First-principles data

Pt3Ag3Te8 (R-3m), neutral Ag-on-Te antisite (next to 1 Ag and 3 Pt), 28-atom cell; r²SCAN; DOS within ~0.4 eV of EF 0.521 states/eV per atom
1T-TiTe2 (P-3m1), Ir-on-Ti substitution (Ir_Ti), 1 in 9; HISS; DOS within ~0.4 eV of EF 0.157 states/eV per atom